DFT results

H interstitial in low-density amorphous InGaZnO<sub>4</sub> (4.75 g/cm³), 168-atom model no. 3, E<sub>F</sub> = E<sub>CBM</sub>, chemical potential from ½H<sub>2</sub> by r2SCAN meta-GGA (remark: a learned potential made the glass; the activation energy is too high, to judge by measurements) -> ΔE<sub>f</sub>(min) + ΔE<sub>m</sub>(long-range) for charge state +1 0.47 eV